Simulation summary

When tetragonal Ga3Pd2Sc6Sn (I4mm) is calculated with SevenNet-l3i5 (machine-learned potential), the volume is 19.7 Å³/atom. When monoclinic FeGa4Ir2 (C2/m) is calculated with PBEsol, the volume is 14.6 Å³/atom. When Sr2Cu (I4/mmm) is calculated with PBEsol (remark: without LO-TO splitting), the top optical phonon is 123 cm-1. We ran PET-MAD-S 1.6 (machine-learned potential) on tetragonal ScSnTe (P4/nmm) and found that its energy of formation is -0.91 eV/atom. When the (1 0 0) facet of tetragonal ordered SrSe0.8Te0.2 (I4/m) (film 14.9 angstroms in thickness) is calculated with GAM, the electron affinity is 2.25 eV. When the (111) surface of PdZn3 (Pm-3m) (8.8 Å film) is calculated with r²SCAN, the work function is 4.66 eV. We ran PBEsol on tetragonal MgSiTe4Tl2 (I-42m) and found that its hole mass (harmonic mean over directions) is 0.371 m_e, its shear modulus (Hill average) is 12.75 GPa, its Young's modulus (Hill average) is 33.03 GPa, its elastic constant C11 is 38.46 GPa, its elastic constant C12 is 18.82 GPa and its elastic constant C13 is 17.93 GPa. We ran r²SCAN on monoclinic Ge7Si5 (Pm) and found that its lattice constant a is 6.817 Å, its lattice constant b is 3.937 Å and its lattice constant c is 9.643 Å. When tetragonal Al5CoCu2Ni2 (P4mm) is calculated with HSE06, the density of states within about 0.2 eV of the Fermi level is 0.198 states/eV per atom and the largest spin moment on one atom is 1.216 μB. We ran LDA on tetragonal Fe2P2U (I4/mmm) and found that its density of states within about 0.4 eV of the Fermi level is 1.564 states/eV per atom and its largest spin moment on one atom is 0.000 μB. When the (1 0 0) facet of tetragonal CaNNiP (P4/nmm) (film 5.4 angstroms in thickness) is calculated with HSE06 (remark: doubtful: it includes the strain energy of another functional's geometry), the surface energy is 1.25 J/m2. We ran PBEsol on a neutral Te antisite on the Ti site (site 1 of 2) in orthorhombic NTeTi3 (Cmcm) (pure-element reservoirs, 30-atom supercell) and found that its defect formation energy is 4.75 eV. When a substitutional Pd impurity at the Mn site in Cu2Sb-type manganese aluminum germanide (P4/nmm) (site fraction 1/8) is calculated with HSE06 (remark: doubtful: it includes the strain energy of another functional's geometry), the substitution energy is -1.56 eV. When a neutral Nb-on-Ta antisite in TaNb4Si3 (C2/c) (32-atom cell, from the pure elements) is calculated with SevenNet-l3i5 (machine-learned potential), the defect formation energy is -0.04 eV. When the (1 0 0) facet of tetragonal Cd2Cl7Rb3 (I4/mmm) (film 7.8 angstroms in thickness) is calculated with LDA, the electron affinity is 3.44 eV. When tetragonal Co4Nb5TiW2 (I4/mmm) is calculated with optB88-vdW (remark: doubtful: the result may owe much to the strain of another method's geometry), the spin polarisation near the Fermi level is 9.92 % and the largest spin moment on one atom is 0.999 μB. We ran r²SCAN on a (111) film of Ru3V (roughly 9 Å in thickness, outermost Ru sites occupied by Ni) and found that its density of states within about 0.2 eV of the Fermi level is 1.090 states/eV per atom. We ran SOGGA on tetragonal Al7La2Mg (P-4m2) and found that its density of states within about 0.4 eV of the Fermi level is 0.453 states/eV per atom. We ran vdW-DF3-opt2 on the (1 0 0) facet of tetragonal ordered Mg0.75Zn0.25O (P4/nmm) (film 6.0 angstroms in thickness) and found that its ionization energy is 4.88 eV. When a neutral H interstitial in cubic GaHfMgRh (F-43m) (pure-element reservoirs, 32-atom supercell) is calculated with r2SCAN+SOC (remark: doubtful: it includes the strain energy of another functional's geometry), the defect formation energy is -0.02 eV. We ran r²SCAN on a substitutional As impurity at the Se site (site 4 of 4) in rhombohedral ordered Cd0.375Zn0.625Se0.5Te0.5 (R3m) (site fraction 1/12) and found that its substitution energy is 1.77 eV. We ran r²SCAN on triclinic Ag3CuGe2S6 (P1) and found that its mean distance from Ag to its 4 nearest neighbours is 2.556 Å. Experiment gives TiCl2 (P-3m1) a density of 3.13 g/cm³ (298 K, printed as relative density). When TiCl2 (Cm) is calculated with HSE06+D3, the lattice constant a is 5.577 Å, the lattice constant b is 3.219 Å, the lattice constant c is 6.637 Å, the density is 3.450 g/cm³, the mean distance to the nearest neighbour is 2.435 Å and the mean distance from Cl to its 3 nearest neighbours is 2.435 Å. We ran PBEsol on a (0001) film of CoNi2 (t_film ≈ 12 Å, surface ∥ parent {111}_cubic) and found that its density of states within about 0.2 eV of the Fermi level is 1.295 states/eV per atom, its spin polarisation near the Fermi level is -75.08 % and its largest spin moment on one atom is 1.707 μB.